Simulation summary

According to HSE06, As on N's site next to As on N's site in wurtzite GaN [P63mc] (charge +1, spin 1/2, about Cs symmetry, nucleus: As with 4 Ga at 2.28 to 2.34 Å, part of the defect and with the most spin, mean of 2 alike) (remark: the isotropic part lacks core polarization; in a test radical the isotropic part was over 25% off the all-electron value) has a smallest-magnitude principal value of the ⁷⁵As hyperfine tensor of 22.8 MHz, an intermediate-magnitude principal value of the ⁷⁵As hyperfine tensor of 26.1 MHz and a ⁷⁵As principal hyperfine coupling constant of largest magnitude of 370 MHz.
At the HSE06 level, W on Ga's site in zinc-blende GaAs [F-43m] (charge +1, spin 1, about Td symmetry, nucleus: As with 4 Ga at 2.45 to 2.46 Å, 6.18 Å from the atom with the most spin, mean of 12 alike) (remark: the isotropic part lacks core polarization; in a test radical the isotropic part was over 25% off the all-electron value) shows a smallest-magnitude principal value of the ⁷⁵As hyperfine tensor of 2.33 MHz, an intermediate-magnitude principal value of the ⁷⁵As hyperfine tensor of 2.44 MHz and a ⁷⁵As principal hyperfine coupling constant of largest magnitude of 3.06 MHz.